crystal	symmetry	case	functional	remark	result
CCHCHCC(C)O(ads) on Ir(111)	-	-	rev-vdW-DF2	this method missed its lab check	formation energy (against CH4(g), H2O(g) and H2(g)) 7.01 eV
third intermediate in the aqueous cleavage of the Si-Si bond of SiF3-Si(SiH3)3 (a cluster model of silicon) by OH⁻	-	3 further explicit waters, etchant at 1 mol/L, associative path; at this point: with the bond broken and a new group on the center	ωB97M-V/SMD//B3LYP-D4	-	intrinsic atomic orbital charge on the central Si 2.07 e; intrinsic atomic orbital charge on the leaving Si -0.51 e; Si-O Wiberg bond order (new bond) 1
gaseous InH2(iPr)⁻	-	doublet, anion of: dihydrido(isopropyl)indium	ωB97X-D3(BJ)	-	Hirshfeld charge on the In atom -0.11 e; Hirshfeld charge on each lone H on the central In -0.24 e; Hirshfeld charge on the isopropyl ligand -0.42 e; Hirshfeld spin population on the In atom 0.78; Hirshfeld spin population on each lone H on the central In 0.05; Hirshfeld spin population on the isopropyl ligand 0.12
bare GaN(10-10)	-	C atom (in C2H3O2; bonded to 2 O and C) of reacted acetic acid (split into C2H3O2 (on Ga) and H (on N)), coverage 1.01 per nm²	r²SCAN+rVV10	other products may be lower	shortest bond length C-O 1.26 Å; longest bond length C-O 1.28 Å; bond length C-C 1.49 Å; height above the adsorbate-free surface's top heavy atom 2.2 Å
interstitial Cu atom in hydrogenated amorphous carbon (a-C:H) containing 36 at.% H	-	charge +1, mean over cells	r2SCAN	not checked against measurements; the glass is a bond-switching model	barrier to migrate 10 Å from its lowest site 2.15 eV
amorphous InGaZnO_x (In/Ga/Zn molar ratio 1/3/2)	-	Ga atom (with a share of the trapped electrons; neighbours O at 1.87, 1.88 and 1.97 Å; nearest metal Ga at 2.47 Å; 1.71 Å from the defect) at an O vacancy (charge 0; the missing O was bonded to 3 Ga; nearest metals Ga at 1.4 Å, Ga at 1.7 Å, Ga at 2.1 Å, Ga at 3.5 Å and Ga at 3.5 Å)	HSE06 on r²SCAN geometries	such values missed their lab check; a learned potential made the glass; the sign means little, as η is near 1	quadrupole coupling C_Q of ⁷¹Ga -26.3 MHz; field-gradient asymmetry η 0.95
Ti(NH)F on the N/Ti-terminated (100) surface of TiN	-	-	r²SCAN+rVV10//rev-vdW-DF2	the same calculation in rev-vdW-DF2 missed its lab check	formation energy (against Ti(s), HF(g), NH3(g) and H2(g)) -2.64 eV
OH-terminated a-MoO3 (4.1 OH/nm²) as a model for molybdenum native oxide	-	reaction O-H* + Hf(NMe2)4 → O-Hf(NMe2)3* + HNMe2 (Hf(NMe2)4 = tetrakis(dimethylamido)hafnium) at a full inhibitor layer of ethanol (bound by EtOH + OH* → C2H5O* + H2O; 3.4 per nm²), 1.46 nm² cell, gas at 10 Pa	transition-state theory on r²SCAN+rVV10	not checked against measurements; from a constrained structure, not a true saddle; may be too low, as electrons probably enter the slab's coarsely sampled conduction band; one patch of a glass that a learned potential made; with estimated vibrations	log10 of the prefactor of the reaction from the adsorbed state in s⁻¹ (250 °C) 13.1; log10 of the rate constant of the reaction from the adsorbed state in s⁻¹ (250 °C) 4.6
reaction Ni(iPr-amd)2* → Ni(CH3CH(CH2)NC(CH3)NCH(CH3)CH3)(iPr-amd)* + H* on Al/Ni-terminated NiAl(110) precovered with 8.5 H per nm²	-	1.64 nm² cell, iPr-amd: N,N'-diisopropylacetamidinate	optB88-vdW//rev-vdW-DF2	the same calculation in rev-vdW-DF2 missed its lab check on clean surfaces' barriers; the clean surface was searched harder than the layer; it binds differently on the clean surface	energy of the transition state less that on the clean surface, both relative to the gas 1.16 eV
(111)-oriented silicon with H termination (1 H per surface Si)	-	reaction Si-H* + AlCl3 → Si-AlCl2* + HCl (ligand exchange on a hydrogen-ended surface), 1.15 nm² cell	HSE06-D3(BJ)//r²SCAN+rVV10 with a CCSD(T) cluster correction	not checked against measurements	activation barrier (from the adsorbed state) 1.80 eV; transition-state energy (relative to the separated reactants) 1.10 eV; reverse barrier (from the adsorbed products) 0.66 eV; overall barrier (largest rise from any state to a later one, desorption included) 1.80 eV
Si–O bond scission in Si(OSiH3)2F-OSiH3, a molecular model of SiO2, via acidic hydrolysis with H3O⁺ in water	-	3 further explicit waters, etchant at 1 mol/L, associative path	ωB97M-V/SMD//B3LYP-D4	this method missed its lab check; probably too high, as the hydronium must stay beside the bond	electronic energy of the reactant complex relative to the separated reactants -31.2 kJ/mol; electronic energy of the first transition state relative to the separated reactants (Si-O forms) -2.0 kJ/mol; electronic energy of the intermediate relative to the separated reactants (adduct) -6.2 kJ/mol; electronic energy of the second transition state relative to the separated reactants (Si-O breaks and 2 H transfers) 39.2 kJ/mol; electronic energy of the product complex relative to the separated reactants -13.4 kJ/mol
a-InGaZnO4 cooled at a rate of 3 × 10¹² K/s	-	In atom (with a share of the trapped electrons; neighbours O at 2.20, 2.22 and 2.24 Å; nearest metal Zn at 2.96 Å; 3.88 Å from the defect) at interstitial H (charge -1; as a hydroxyl; nearest metals Zn at 2.3 Å, Ga at 2.3 Å, In at 2.5 Å, Ga at 2.8 Å and In at 2.8 Å)	HSE06 ΔSCF on r²SCAN geometries	not checked against measurements; a learned potential made the glass; it may ionize in a larger cell; metals trap two of the electrons, and in HSE06 such forms are almost never as stable as charge +1; without the cell's charged background, about 0.2 eV higher per unit of positive charge	core-level In 3d binding-energy shift (relative to its element's mean in the defect-free film) -0.55 eV
α-quartz SiO2(0001) slab at a geminal hydroxyl coverage of 9.7 OH/nm²	-	etch step (*O)2SiF2 + CHF3(g) → (*O)SiF3 + *OCHF2 (CHF3 breaking the Si-O back bond), 1.44 nm² cell	transition-state theory on HSE06-D3(BJ)//r²SCAN+rVV10 with a ωB97M-V cluster correction	r2SCAN+rVV10 missed its lab check on barriers	log10 of the rate of crossing the barrier in s⁻¹ (from the gas at 1 Torr, per free site, 25 °C) -48.0; log10 of the rate of crossing the barrier in s⁻¹ (from the gas at 1 Torr, per free site, 250 °C) -27.3; log10 of the rate of crossing the barrier in s⁻¹ (from the gas at 1 Torr, per free site, 600 °C) -16.1; log10 of the rate constant of crossing the barrier in s⁻¹ (from the adsorbed state, 25 °C) -41.9; log10 of the rate constant of crossing the barrier in s⁻¹ (from the adsorbed state, 250 °C) -19.6; log10 of the rate constant of crossing the barrier in s⁻¹ (from the adsorbed state, 600 °C) -7.7
incoming O atom adsorbed on Ru(0001) with 5.9 N per nm² already on the surface	-	1.02 nm² cell	r²SCAN+rVV10//rev-vdW-DF2	the same calculation in rev-vdW-DF2 missed its lab check on clean surfaces	formation energy (against H2O(g) and H2(g)) 0.15 eV; change in adsorption energy from the clean surface (positive if weaker) 0.87 eV
wurtzite AlN doped with 8.33% Er on the cation sites	-	stress-free, one quasi-random Al44Er4N48 cell, lowest unconstrained path found for polarization reversal in 48 formula units	LDA	not checked against measurements	switching barrier 76.6 meV per formula unit
gas-phase dissociative ionization e⁻ + SiCl(OEt) → SiCl + OEt⁺ (rearranged) + 2 e⁻	-	-	B2GP-PLYP-D3(BJ)//ωB97X-D3(BJ)	not checked against measurements	thermochemical threshold energy at 0 K 11.09 eV
HfF4 adsorbed on amorphous Al2O3 with 7.2 OH per nm²	-	coverage 0.90 per nm², intact	RPBE-D3//r²SCAN+rVV10	not checked against measurements; one small patch, and a learned potential made the glass; the surface is metastable, as it has a lower form; a bond of the surface opens	adsorption energy (negative if bound) -2.01 eV
slab model of the orthorhombic Pca21 HfO2 (011) surface (free-standing, 8 cation layers)	-	polar axis c, at +3% biaxial strain, with 1 × (OH⁻ added on the positive face and H⁺ added on the negative face) per 39 Å² cell	r²SCAN on r²SCAN+rVV10 geometries	not checked against measurements; sensitive to the arrangement of H	vacuum level at the polarization's positive face minus that at its negative face 1.81 eV
reaction Mo(CH2CHCH2)Cp(CO)2* → Mo(CH2CHCH2)(CO)2* + (Cp)* on Mo(110) precovered with 1.7 (Cp) per nm²	-	1.75 nm² cell	r²SCAN+rVV10//rev-vdW-DF2	the same calculation in rev-vdW-DF2 missed its lab check on clean surfaces' barriers; a lower path may have been missed; only an estimate, as no saddle converged; DFT didn't follow the whole path	energy of the transition state relative to the gas-phase reactant -2.90 eV
Pt_Al in CoAl(110) (Al/Co-terminated, site depth 2.1 Å)	-	-	RPBE on rescaled rev-vdW-DF2 geometries	the same calculation in rev-vdW-DF2 missed its lab check on pure metals	substitution energy (Pt taken from solid Pt, Al returned to solid Al) 1.53 eV
amorphous In2O3 (a-In2O3)	-	O atom (bonded to 3 In; 2.59 Å from the defect) at interstitial H (charge -1; as H on metal; nearest metals In at 1.8 Å, In at 2.0 Å, In at 2.8 Å, In at 3.2 Å and In at 3.3 Å)	HSE06 on r²SCAN geometries	such values missed their lab check; a learned potential made the glass; usually not the lowest form at this charge	quadrupole coupling C_Q of ¹⁷O 5.78 MHz
platinum adatom on aluminum (111)	-	-	transition-state theory on RPBE with r²SCAN+rVV10's prefactor	the same calculation in r2SCAN+rVV10 missed its lab check on barriers; only a scale, as the barrier is under 3 kT	rate per path of hopping in the easiest direction (250 °C) 2.6e+11 s⁻¹; rate per path of hopping in the easiest direction (400 °C) 4.2e+11 s⁻¹
F-43m SiGe with [Tl_Si] = 1.5×10²¹ cm⁻³ (6.25% of Si sites)	-	ordered alloy, periodic array of neutral dopants, at the undoped r2SCAN lattice, no spin-orbit coupling	r2SCAN	not checked against measurements	shift of the valence band edge on doping (aligned at the host's cores) 0.320 eV; spectral weight kept by the valence band edge 81 %; share of the valence band edge on Tl 8.7 %; shift of the conduction band edge on doping (aligned at the host's cores) 0.105 eV; spectral weight kept by the conduction band edge 95 %; share of the conduction band edge on Tl 2.9 %
W2N	#141	C randomly substituted for N, 3.1 per 100 lattice sites, or 9% of the N sites, atoms at rest, averaged over directions	r²SCAN + Kubo-Greenwood on PBEsol geometries	not checked against measurements; the extrapolation to zero broadening is over 20% unsure; may be somewhat high, as the method gives the perfect crystal a resistivity too	residual resistivity 10.3 μΩ cm; residual resistivity per defect concentration 3.3 μΩ cm per % of sites